Computed values

Sb4Se3Te3 [C2/m] was studied in LDA (remark: doubtful: it includes the strain energy of another functional's geometry), where its formation energy equals -0.2 eV per atom.